Calculated properties

Task: estimate the r2SCAN+rVV10 result for C16H22Ce2O14P4 (No. 2).
Answer: C24 -0.9 GPa, C25 -6.0 GPa, C26 6.5 GPa, C34 14.9 GPa, C35 -4.9 GPa and C36 1.2 GPa

Task: estimate the r2SCAN+rVV10 result for K2P3 (No. 69).
Answer: C44 10.5 GPa, C55 8.5 GPa and C66 14.9 GPa

Q: What does r2SCAN give for Au4Mg2YBa (No. 166)?
A: The C11 is 103 GPa, the C12 is 53.5 GPa, the C13 is 41.9 GPa, the C33 is 71.7 GPa, the C44 is 23.5 GPa and the C14 is -3.3 GPa.

Task: estimate the r2SCAN result for Zr3AgS6 (No. 148).
Answer: C11 134 GPa, C12 34.9 GPa, C13 19.8 GPa, C33 58.7 GPa, C44 9.7 GPa and C14 -0.1 GPa

Task: estimate the r2SCAN result for Ni3CuS8 (No. 148).
Answer: C15 1.5 GPa

Task: estimate the r2SCAN result for BiPd4Mn (No. 12).
Answer: C44 32.7 GPa, C55 14.6 GPa, C66 33.5 GPa, C15 9.8 GPa, C25 -13.7 GPa and C35 -10.9 GPa

Q: What does r2SCAN give for VCu2KS4 (No. 40)?
A: The C11 is 42.1 GPa, the C12 is 15.0 GPa, the C13 is 11.1 GPa, the C22 is 35.9 GPa, the C23 is 14.4 GPa and the C33 is 91.4 GPa.

Q: What does r2SCAN give for MoCrSi4 (C2/m)?
A: The C46 is 8.7 GPa.

Q: What does r2SCAN give for Ga3AlN4 (Cm)?
A: The C11 is 367 GPa, the C12 is 106 GPa, the C13 is 127 GPa, the C22 is 374 GPa, the C23 is 125 GPa and the C33 is 350 GPa.

Task: estimate the r2SCAN result for Sc4CPSe2 (No. 10).
Answer: C44 81.2 GPa, C55 72.5 GPa, C66 79.3 GPa, C15 -8.5 GPa, C25 14.9 GPa and C35 -0.4 GPa

Q: What does r2SCAN+rVV10 give for C35H24N2O14Rh2 (P-1)?
A: The C24 is 4.1 GPa, the C25 is -0.7 GPa, the C26 is -1.4 GPa, the C34 is -3.4 GPa, the C35 is 0.4 GPa and the C36 is -0.5 GPa.

Task: estimate the r2SCAN+U result for double perovskite TaCrCa2O6.
Answer: C46 -0.4 GPa

Q: What does r2SCAN give for Rh3GdC (No. 221)?
A: The C11 is 312 GPa, the C12 is 159 GPa and the C44 is 74.4 GPa.

Task: estimate the r2SCAN result for MnAg4Y3S8 (No. 12).
Answer: C44 30.9 GPa, C55 9.2 GPa, C66 13.8 GPa, C15 4.3 GPa, C25 4.5 GPa and C35 20.5 GPa

Task: estimate the r2SCAN result for MgSr3Si2O8 (No. 164).
Answer: C11 202 GPa, C12 71.7 GPa, C13 41.7 GPa, C33 288 GPa, C44 58.4 GPa and C14 -2.3 GPa

Task: estimate the r2SCAN result for Pd2Mg3Sc3 (No. 189).
Answer: C11 111 GPa, C12 61.9 GPa, C13 55.8 GPa, C33 96.8 GPa and C44 21.1 GPa